Calculated properties

ScInAl<sub>6</sub>N<sub>8</sub> (space group P3m1), neutral interstitial O (O<sub>i</sub>), 48-atom cell, μ<sub>i</sub> = μ<sub>i</sub>(pure element) by DFT (LDA) (remark: doubtful: it includes the strain energy of another functional's geometry) → formation energy -0.47 eV
MgHg4SeTe4 (space group Imm2) by r²SCAN+D3(BJ)-ATM → computed E<sub>gap</sub> (HOMO-LUMO) 0.000 eV
HfZrTi<sub>2</sub>Cu<sub>4</sub>Si<sub>8</sub> (space group I4mm) by PET-OMAD-S (machine-learned potential) → volume 14.1 A^3/atom
ferroelectric LiNbO3 (space group R3c), Si substituting for Li, 25% Si by DFT-r2SCAN (remark: doubtful) → max. atomic spin moment m<sub>s</sub> 0.735 μB